r2SCAN with HSE06 band edges predicts that a Li atom occupying a Cd lattice site (LiCd) in CdSO4·H2O [P21/c] (remark: further charges may be stable) has a (0/-) CTL above the VBM of 1.75 eV and a (0/-) CTL below the CBM of 3.87 eV.
DFT-r2SCAN predicts that Ti hopping between interstitial positions in beryllia [P63mc] (wurtzite, q=+2, unpaired electrons: 2) has a 2D migration barrier in the (0 0 1) plane of 1.21 eV and an upper-bound migration barrier for 3D percolation of 1.83 eV.
DFT-r2SCAN gives the (100) face of CuAuSe4 [P21/m] (Cu-terminated, with Se beneath) a mean tensile surface stress (τ11 + τ22)/2 of -0.5 N/m.
DFT-r2SCAN gives the vacancy-O pair (VMo–OS) in molybdenite (molybdenum disulphide) [P63/mmc] (remark: O_S–v_Mo(-3) may not be converged; at or just beyond a band edge in HSE06) a (2-/3-) CTL above the VBM of 0.98 eV.
r2SCAN with HSE06 band edges predicts that Mg on Cu's site in Cu2ZnSnS4 [I-42m] (in the growth that favours it most) has a formation energy (EF = Eg/2) of 0.52 eV.
r2SCAN with HSE06 band edges gives a Ba atom occupying a Rb lattice site (BaRb) in rubidium titanyl phosphate [Pna21] (on the 4a site, fractional coordinates 0.12, 0.78, 0.25) (remark: further charges may be stable) a (+/0) CTL above the VBM of 3.73 eV and a (+/0) CTL below the CBM of 1.06 eV.
r2SCAN+rVV10 with HSE06 band edges gives Pm on Cd's site in CdSiSb2 [I-42d] (in the growth that favours it most) (remark: further charges may be stable) a ΔEf(q = +1) with the Fermi energy at the VBM of 1.91 eV, a ΔEf(q = 0) with the Fermi energy at the VBM of 2.70 eV, a ΔEf(q = -1) with the Fermi energy at the VBM of 3.46 eV, a ΔEf(q = -2) with the Fermi energy at the VBM of 4.54 eV and a ΔEf(q = -3) with the Fermi energy at the VBM of 5.71 eV.
DFT-r2SCAN gives the (010) face of CuRuF6 [P-1] (F-terminated, with 2 F beneath, from the bulk band edges) a CBM depth below vacuum of 7.06 eV.
DFT-r2SCAN predicts that the (100) face of SRO [P21/m] (O-terminated, with Sr beneath) has an atom-projected moment m of the O atoms closest to the surface of 0.14 Bohr magnetons and an atom-projected moment m of the Ru atoms closest to the surface of 1.03 Bohr magnetons.
r2SCAN with HSE06 band edges gives a F atom occupying an O lattice site (FO) in alpha-strontium aluminate (on the 2a site, fractional coordinates 0.1, 0.51, 0.73) a (+/-) CTL above the VBM of 5.30 eV and a (+/-) CTL below the CBM of 0.66 eV.
DFT-HSE06 predicts that the (20-1) face of Ba2Ca(BO3)2 [C2/m] (BO-terminated, with Ba beneath, from the bulk band edges) has a VBM depth below vacuum of 6.16 eV.
DD-RSH-CAM predicts that a Fe atom occupying a K lattice site (FeK) in K3BAs2 [C2/c] (Wyck. 8f, x/a = 0.2, y/b = 0.45, z/c = 0.98) has a (+/0) CTL above the VBM of 1.89 eV and a (+/0) CTL below the CBM of 0.91 eV.